Computed values

r²SCAN+rVV10 gives the reaction MoH2(C5H5)* + H2 → MoH3(C5H5)* + H* (with that H on an atom that held the fragment) on methylated amorphous SiO2 (a model of SiOCH), with 2.8 Si-CH3 and 1.4 OH per nm², carrying the product of O-H* + MoCp2H2 → O-MoH2(C5H5)* + CpH (1.45 nm² cell) (remark: one patch of a glass that a learned potential made; the slab may have a lower form) a Bader charge on the reacting O atom in the transition state of -1.47 e and a Bader charge on the reacting Mo atom in the transition state of 1.43 e.